First-principles data

## Zr2NiAl2 (C2/c)
r²SCAN results
ε″ (interband, 3 eV): 13
ε″ (interband, 5 eV): 9.4

## YVB4 (P6/mmm)
r²SCAN results
ε″ (interband, 0.5 eV): 34
ε″ (interband, 0.75 eV): 37
ε″ (interband, 1 eV): 35
ε″ (interband, 1.25 eV): 30
ε″ (interband, 1.5 eV): 27
ε″ (interband, 2 eV): 23

## Sn5TeSe5 (C2/m)
r²SCAN+rVV10 results
ε″ (interband, 3 eV): 19
ε″ (interband, 5 eV): 5.3

## Ti2ZnN (Cmcm)
r²SCAN results
ε″ (interband, 3 eV): 13
ε″ (interband, 5 eV): 10

## YMg3Ag2 (P6/mmm)
r²SCAN results
ε″ (interband, 3 eV): 6.0
ε″ (interband, 5 eV): 4.2

## CsCl-type thulium antimonide
r²SCAN+rVV10 results
ε″ (interband, 3 eV): 14
ε″ (interband, 5 eV): 7.7

## MgHfZnIn (Pmmm)
r²SCAN results
ε″ (interband, 0.5 eV): 24
ε″ (interband, 0.75 eV): 23
ε″ (interband, 1 eV): 21
ε″ (interband, 1.25 eV): 20
ε″ (interband, 1.5 eV): 19
ε″ (interband, 2 eV): 20

## MgZrNiCu (F-43m)
r²SCAN results
ε″ (interband, 3 eV): 13
ε″ (interband, 5 eV): 6.5

## Sr2PtGeN (P21/m)
r²SCAN results
ε″ (interband, 0.5 eV): 42
ε″ (interband, 0.75 eV): 21
ε″ (interband, 1 eV): 13
ε″ (interband, 1.25 eV): 6.3
ε″ (interband, 1.5 eV): 3.1
ε″ (interband, 2 eV): 1.6

## Au4ZnAl (C2/c)
r²SCAN results
ε″ (interband, 3 eV): 6.8
ε″ (interband, 5 eV): 4.4

## YbNi2Ge2 (I4/mmm)
r²SCAN results
ε″ (interband, 0.5 eV): 74
ε″ (interband, 0.75 eV): 53
ε″ (interband, 1 eV): 29
ε″ (interband, 1.25 eV): 16
ε″ (interband, 1.5 eV): 11
ε″ (interband, 2 eV): 9.1

## Y3MoB7 (Cmcm)
r²SCAN results
ε″ (interband, 3 eV): 13
ε″ (interband, 5 eV): 9.2

## Ca2Ag3Zn5 (P-4m2)
r²SCAN results
ε″ (interband, 3 eV): 3.6
ε″ (interband, 5 eV): 4.6

## ErFe4B (P6/mmm)
r²SCAN results
ε″ (interband, 0.5 eV): 61
ε″ (interband, 0.75 eV): 42
ε″ (interband, 1 eV): 39
ε″ (interband, 1.25 eV): 34
ε″ (interband, 1.5 eV): 29
ε″ (interband, 2 eV): 22

## Ca3Ag4Si2 (C2/m)
r²SCAN results
ε″ (interband, 3 eV): 5.6
ε″ (interband, 5 eV): 5.2

## La3Ag2Zn7 (R-3m)
r²SCAN results
ε″ (interband, 0.5 eV): 125
ε″ (interband, 0.75 eV): 84
ε″ (interband, 1 eV): 55
ε″ (interband, 1.25 eV): 36
ε″ (interband, 1.5 eV): 22
ε″ (interband, 2 eV): 19

## TiPd5Cu2 (Pbam)
r²SCAN results
ε″ (interband, 3 eV): 15
ε″ (interband, 5 eV): 6.1

## Hf6GaAs2 (P-62m)
r²SCAN results
ε″ (interband, 3 eV): 9.8
ε″ (interband, 5 eV): 10

## La2CuCdAs2O2 (P-4m2)
r²SCAN results
ε″ (interband, 3 eV): 4.1
ε″ (interband, 5 eV): 7.8

## CaAu4Zn2Al (R-3m)
r²SCAN results
ε″ (interband, 3 eV): 8.1
ε″ (interband, 5 eV): 4.2

## YMnNi2 (R-3m)
r²SCAN results
ε″ (interband, 3 eV): 12
ε″ (interband, 5 eV): 6.1

## BaSrMgRh (R3m)
r²SCAN+rVV10 results
ε″ (interband, 0.5 eV): 37
ε″ (interband, 0.75 eV): 33
ε″ (interband, 1 eV): 23
ε″ (interband, 1.25 eV): 19
ε″ (interband, 1.5 eV): 17
ε″ (interband, 2 eV): 10

## NiAuSi2 (P-3m1)
r²SCAN results
ε″ (interband, 0.5 eV): 31
ε″ (interband, 0.75 eV): 29
ε″ (interband, 1 eV): 35
ε″ (interband, 1.25 eV): 23
ε″ (interband, 1.5 eV): 17
ε″ (interband, 2 eV): 15

## Ta2CrAl3 (R-3m)
r²SCAN results
ε″ (interband, 0.5 eV): 54
ε″ (interband, 0.75 eV): 46
ε″ (interband, 1 eV): 28
ε″ (interband, 1.25 eV): 27
ε″ (interband, 1.5 eV): 26
ε″ (interband, 2 eV): 26